First-principles data

At the DFT (PBE) level, Hf5Nb3N8 (P2/m) (-0.5% uniaxial strain along [100]) shows an a-axis lattice constant of 6.395 Å, a b of 4.487 Å, a c lattice constant of 7.082 Å, a mass density of 11.73 g/cm³, a mean nearest-neighbor separation of 2.213 Å and a minimum first-shell distance around N of 2.182 Å.

According to DFT (PBEsol), magnesium tin nitride (P3m1) (remark: without LO-TO splitting) has a highest optical phonon frequency at Γ of 658 1/cm.

At the DFT (LDA) level, GaLi$_{2}$O$_{4}$V (C2/m) (lattice fixed to that of Li$_{2}$GaAlO$_{4}$) shows a DOS within ~0.2 eV of E$_{F}$ of 0.355 states/eV per atom, an electron spin polarization in an energy window around E$_{F}$ of 99.25 % and a largest local magnetic moment (spin contribution) of 1.752 μ_B.

According to DFT (PBE), MoNiP$_{2}$ (P6$_{3}$/mmc) ([0001] axis strained uniaxially by +1.2%) has a minimum optical phonon frequency ω$_{min}$ at the Γ point (imaginary modes negative) of 115.0 1/cm.